Computed values

compound	space group	system	method	remark	result
Ti2InN	-	(11-20) film, thickness ≈ 9 Å, indices referred to the ordered cell, Tl substituted for the outermost In	HSE06 hybrid DFT	-	work function 3.59 eV
rhombohedral Cs4BeAs2	R-3m, #166	-	DFT-LDA	-	electron effective mass 0.29 electron masses
triclinic In4Ga3As3Sb4	P1, #1	-	HSE06 hybrid DFT	-	computed widest gap near the Fermi level 0.348 eV; computed gap between filled and empty levels 0.348 eV
tetragonal Ba2As	I4/mmm, #139	Sn_As, 1-in-10 replacement	HSE06 hybrid DFT	-	substitution energy 1.04 eV
FeNiSe4	C2/m	sheet, 1 layer	r2SCAN+rVV10	-	cleavage energy 0.43 J/m²
monoclinic lanthanum yttriate (LaYO3)	C2/m, #12	-	PET-MAD-S 1.6 (machine-learned potential)	-	shear modulus (Hill average) 34.81 GPa; Young's modulus (Hill average) 95.31 GPa; energy of mixing from La2O3 and Y2O3 in the P-3m1 structure 32.27 meV/atom; Poisson's ratio (Hill average) 0.369; longitudinal speed of sound in a polycrystal 5.243 km/s; transverse speed of sound in a polycrystal 2.388 km/s
orthorhombic BeCdSe2	Pmc2_1, #26	-	SevenNet-l3i5 (machine-learned potential)	-	volume 23.0 Å³ per atom
orthorhombic La3PSe2	Immm, #71	V_P (q = 0), relative to the pure elements, supercell of 30 atoms	r2SCAN+SOC	doubtful: it includes the strain energy of another functional's geometry	formation energy 4.49 eV
monoclinic CoPt2Ni3	Cm, #8	(010) surface plane, 3.9 Å slab	DFT (PBEsol)	-	density of states within about 0.2 eV of the Fermi level 1.569 states/eV per atom; spin polarisation near the Fermi level -70.96 %; largest spin moment on one atom 2.056 μB
cubic CoPt3	Pm-3m, #221	Sn_Pt, 1-in-24 replacement	r2SCAN meta-GGA	doubtful	net spin moment of the cell 23.55 μB
orthorhombic ScZr4In	Cmmm, #65	(010) surface plane, 21.2 Å slab	HISS	doubtful: it includes the strain energy of another functional's geometry	surface energy 2.27 J/m²
tetragonal YCu4	I4/mmm, #139	Lu_Y, 16.7% Lu-doped	MS-B86bl	-	density of states within about 0.4 eV of the Fermi level 0.442 states/eV per atom
monoclinic MgIn2S2Te2	C2, #5	-	DFT (PBEsol)	-	bulk modulus 28 GPa
NaC	Immm	(010) surface, 8.1 Å film	HSE06 hybrid DFT	-	mean distance to the nearest neighbour 1.910 Å; distance between the film's outermost nuclei 6.412 Å; shortest distance between two atoms 1.252 Å
NaPd3Ge2	Imma	Co substituting for Pd (site 2 of 2), 1 in 18	r2SCAN meta-GGA	-	density of states within about 0.4 eV of the Fermi level 0.269 states/eV per atom
Y2RuIr3Ga4	P-4m2	neutral Ga vacancy (site 2 of 3), 30-atom cell, from the pure elements	DFT (PBEsol)	-	formation energy 1.11 eV